Calculated properties

Task: estimate the r²SCAN+SOC result for negative charge carriers (e⁻) in stannite Cu₂BeSnS₄ (remark: The undoped crystal's own electrons and holes change the coefficient by 10 μV/K or more up to 10¹⁸ per cm³ at 600 K and up to 10¹⁹ at 900 K, and the second set's often at heavier doping and lower temperature too. Those values hang on the gap, and on giving electrons and holes the same relaxation time. r2SCAN usually makes a gap too narrow. HSE06 gives these bands a gap of 1.16 eV).
Answer: Seebeck coefficient at 900 K (doping 1e+18 per cm³) -141 μV/K, Seebeck coefficient at 900 K (doping 1e+19 per cm³) -213 μV/K, Seebeck coefficient at 900 K (doping 1e+20 per cm³) -217 μV/K and Seebeck coefficient at 900 K (doping 1e+21 per cm³) -90 μV/K

Q: What does HSE06 give for negative charge carriers (e⁻) in rock-salt terbium mononitride?
A: The Seebeck coefficient at 900 K (doping 1e+18 per cm³) is -410 μV/K, the Seebeck coefficient at 900 K (doping 1e+19 per cm³) is -369 μV/K and the Seebeck coefficient at 900 K (doping 1e+20 per cm³) is -185 μV/K.